Calculated properties

LiV4O10 [P1] by r2SCAN+U → net magnetization 0.00 μ_B/atom
VCrC [Fdd2] by DFT-r2SCAN → net magnetization 0.00 μ_B/atom
Cs3V4O8(TeO3)2Cl [Pnnm] by r2SCAN+U → net magnetization 0.00 μ_B/atom
Ti5AuGa2 [I4/mcm] by DFT-r2SCAN → net magnetization 0.00 μ_B/atom